Crystal, Space group, Case, Theory, Remark, Result, measured
Cu4MnS5 (100), I-4, 8.1 Å thick film, BEEF-vdW, doubtful: it includes the strain energy of another functional's geometry, surface energy γ 0.64 J/m², -
Zn5Ag2Ir, C2/m, "substitutional Fe on the Ir site, 1 in every 4 substituted", hybrid DFT (HSE06), -, electronic density of states near the Fermi level (within about 0.4 eV) 0.240 states/eV per atom; degree of spin polarisation around EF 5.58 %; max. atomic spin moment ms 3.049 μ_B, -
Al9NiTi2Pt3, R3, -, DFT-PBEsol, -, formation energy -0.54 eV/atom, -
MoSSe, Pnnm, -, HSE06+D3, -, average volume per atom 18.9 Å³/atom, -
MgN6, Fddd, -, DFT-PBEsol, doubtful: it relaxed to a cell whose proportions differ from the given one's by over 8%, average volume per atom 17.6 Å³/atom, -
ZnSiO3, Pnma, -, DFT (LDA), doubtful: it includes the strain energy of another functional's geometry, formation energy -2.41 eV/atom, "ZnSiO3 (orthorhombic, Pbca): formation enthalpy -2.554 eV/atom"
SmNaTe2 (11-20), R-3m, 4.5 Å thick film, DFT-PBEsol, -, vacuum work function 4.89 eV, -
Cu2Ni2Ru (10-11), R-3m, 8.8 Å thick film, r²SCAN+SOC, -, vacuum work function 4.69 eV, -
Sr2Ir2GaSi, P4mm, "neutral Ir vacancy, 24-atom cell, from the pure elements", r²SCAN+SOC, -, energy of formation 1.83 eV, -
FeNiGa2, P4/mmm, "Al substituting for Ga, 1 in 16", DFT-PBEsol, -, substitution energy E_sub -0.54 eV, -
Pd5Au, C2/m, -, DFT (r2SCAN), -, minimum distance between any two atoms 2.773 Å, -
Mo6VNb, P4/mmm, "substitutional Zr on the Nb site, 1 in every 4 substituted", HSE12s, -, electronic density of states near the Fermi level (within about 0.4 eV) 0.453 states/eV per atom, -
VHf2C3, I4/mmm, "substitutional B on the C site (next to 2 Hf and 4 V), 1 in every 15 substituted", DFT (r2SCAN), -, electronic density of states near the Fermi level (within about 0.4 eV) 0.314 states/eV per atom, -
HgPdCs2Br6, I4/mmm, "substitutional S on the Br site (next to 1 Pd), 1 in every 24 substituted", PET-OMat-S (machine-learned potential), -, substitution energy E_sub 1.90 eV, -
AgGaSTe, Cc, "Ge substituting for Ga, 1 in 8", hybrid DFT (HSE06), -, theoretical ε(lowest unoccupied) − ε(highest occupied) 0.000 eV, -
InTi, -, "(001)-oriented film, thickness ≈ 10 Å, indexed as {10-10} in the underlying hexagonal cell, Cd substituted for the outermost In", DFT-PBEsol, -, electronic density of states near the Fermi level (within about 0.2 eV) 1.078 states/eV per atom; degree of spin polarisation around EF 9.39 %; max. atomic spin moment ms 1.265 μ_B, -